Calculated properties

HSE06 on r2SCAN geometries predicts that an H atom (neighbours Ga at 1.60 Å (which has 4 O), Zn at 1.82 Å (5 O); nearest O at 2.41 and 2.47 Å) at interstitial H (charge -1; as H on metal; nearest metals Ga at 1.6 Å, Zn at 1.8 Å, Ga at 2.9 Å, Ga at 3.2 Å and Zn at 3.2 Å) in amorphous ternary oxide containing gallium and zinc in a mole ratio of 2 to 1 (remark: such values missed their lab check, which had only other elements; a learned potential made the glass; usually not the lowest form at this charge) has a ²H QCC (C_Q) of 0.078 MHz and an asymmetry parameter η of the electric field gradient tensor of 0.20.
HSE06 predicts that a hafnium–oxygen defect pair (Hf_{Al}–O_{N}) in wurtzite AlN (charge -1, spin 1/2, about Cs symmetry, nucleus: Al with 3 N at 1.94 to 1.96 Å, 2.7 Å from the atom with the most spin) has an aluminum-27 nuclear quadrupole coupling eQV_zz/h of -10.9 MHz, a η_Q of 0.37, a local spin population from Voronoi analysis of 0.110 electrons, a s-projected spin magnetization within the atom's PAW sphere of -0.010 electrons, a p-orbital spin population in the atom's PAW sphere of 0.005 electrons and a d-orbital spin population in the atom's PAW sphere of 0.014 electrons.
r2SCAN predicts that a Ga atom (with a share of the trapped electrons; neighbours O at 1.85, 1.89 and 1.91 Å; nearest metal Ga at 2.60 Å; 1.71 Å from the defect) at an O vacancy (charge 0; the missing O was bonded to 3 Ga; nearest metals Ga at 1.4 Å, Ga at 1.7 Å, Ga at 2.4 Å, Ga at 3.5 Å and In at 3.6 Å) in amorphous In-Ga-Zn oxide (In:Ga:Zn = 1:4:1) (remark: such values missed their lab check; a learned potential made the glass) has a ⁷¹Ga quadrupolar coupling constant C_Q of -20.5 MHz and an asymmetry parameter η of the electric field gradient tensor of 0.35.
r2SCAN+rVV10 predicts that the reaction Se-Se + HCl → Se-Cl + H-Se of one molecule with one Se-Se bond in As₂Se₃ with an amorphous structure (at one 2.35 Å bond picked as typical, with the attacked Se bonded to 1 Se and 1 As, and the leaving Se to 1 Se and 1 As at an angle of 103° to the bond, in the product) (remark: a learned potential made the glass) has a net atomic charge on the attacked Se (Bader) of 0.14 e, a QTAIM charge of the leaving Se atom of -0.09 e, a Bader effective charge of the Cl atom originating from the molecule of -0.36 e and a net atomic charge of the transferred H from Bader analysis of -0.04 e.
r2SCAN gives a Zn atom (bonded to 4 O at 1.99 to 2.02 Å) in amorphous mixed oxide of indium, gallium and zinc in the atomic proportions 2:1:3 (undefected host, quenched structure no. 7) (remark: such values missed their lab check; a learned potential made the glass) a nuclear quadrupole coupling constant C_Q of ⁶⁷Zn of 18.8 MHz and an asymmetry parameter η of the electric field gradient tensor of 0.39.
r2SCAN predicts that cleavage through a sheet of Ge on Ru sites in the (0001) plane of Ru (P63/mmc) (3.95 Ge per nm² or 1 per 4 primitive cells of the plane, neutral cell, cut between atomic planes 2.13 Å apart) (remark: r2SCAN probably overstates the clean faces' magnetism) has a rigid separation energy in the large-separation limit of 4.844 J m-2.
ωB97M-V/SMD//B3LYP-D4 predicts that the oxidation of the Si–H bond in the silicon cluster model Si(SiH₃)₃–H by aqueous H₂O₂ (4 additional explicit water molecules, 1 M etchant, stepwise oxidation) (remark: this method missed its lab check; the change with temperature is unreliable) has a Gibbs energy of activation at 80 °C taken as the largest increase from the reactants or any preceding minimum of 155.7 kJ/mol and a lg(k/s⁻¹) per bond from Eyring theory at 80 °C and c(etchant) = 1 mol/L of -10.2.
optB88-vdW on rev-vdW-DF2 geometries gives an ordered monolayer of the phosphonic acid C6H6F9O3P (R-PO(OH)2 → RPO3H* + ½ H2, R = 1H,1H,2H,2H-perfluorohexyl) on bare Co(0001) (3.17 molecules per nm², 1 per cell) (remark: this kind of calculation missed its lab check; such changes were mostly too negative; noisy by about 0.05 eV) a Φ_coated − Φ_uncoated of -0.16 eV.